{"compound": "interstitial H in amorphous InGaZnO4", "system": "charge +1, as a hydroxyl whose O is bonded to Ga at 1.92 Å, In at 2.21 Å, Zn at 2.29 Å, with the next O 1.84 Å from H", "method": "DFT-r2SCAN", "remark": "a learned potential made the glass; this method's wavenumbers just missed their lab check", "O-H stretching vibration wavenumber without anharmonic correction [cm-1]": 3405, "O–H bond length [Å]": 0.982, "H Bader charge [e]": 0.60}